ZnGeBr6, sheet, on the lattice of CdGeBr6 by r2SCAN meta-GGA -> ionization potential 7.44 eV
O2PbZn, 2D form by DFT-LDA (remark: doubtful) -> ionization potential 4.19 eV
BiSbSeTe2, 2D form by HSE06 hybrid DFT (remark: doubtful) -> ionization potential 5.42 eV
Lu2S4Zn, 2D form by GGA-PBEsol (remark: doubtful: the smearing may have much effect on the result) -> ionization potential 6.26 eV
CSSiSn, 2D form by HSE06 hybrid DFT (remark: doubtful) -> ionization potential 4.43 eV
ordered W0.5Mo0.5Te2, 2D form, uniaxial strain εyy = -0.75%, y in-plane and ⊥ shortest lattice vector by HSE06@PBE -> ionization potential 4.86 eV
SnSSe, sheet, on the lattice of PtSSe by GGA-PBEsol -> ionization potential 5.83 eV
MoSe6W2, 2D form by GGA-PBEsol -> ionization potential 5.21 eV
PtSSe, 2D form by DFT-LDA (remark: doubtful) -> ionization potential 6.51 eV
Bi2InSbSe6, sheet by GGA-PBEsol (remark: doubtful) -> ionization potential 5.83 eV
BiInSeTe2, 2D form by HSE06@PBE (remark: doubtful) -> ionization potential 5.91 eV
In3GaSe3S, sheet, -1.5% biaxial strain in its plane by HSE06@PBE -> ionization potential 6.50 eV
GST124, 2D form, biaxially strained in plane by +1.5% by HSE06@PBE (remark: doubtful) -> ionization potential 4.77 eV
ordered Mg0.5Cd0.5Cl2, 2D form, uniaxial strain εyy = +1%, y in-plane and ⊥ shortest lattice vector by GGA-PBEsol -> ionization potential 7.84 eV
Bi2GeSe2Te2, 2D form by r2SCAN meta-GGA (remark: doubtful) -> ionization potential 4.82 eV
molybdenum(IV) sulfide, 2D form, +1.5% in-plane uniaxial strain perpendicular to the shortest lattice vector, other dimensions fixed by HSE06 hybrid DFT -> ionization potential 6.38 eV